Calculated properties

According to SOGGA11, a neutral Sc-on-Tl antisite defect (site 2 of 2) in rhombohedral InTl$_2$ScBr$_6$ (No. 146) (30-atom supercell, elemental reference states) (remark: doubtful: it includes the strain energy of another functional's geometry) has a formation enthalpy of -0.1 eV.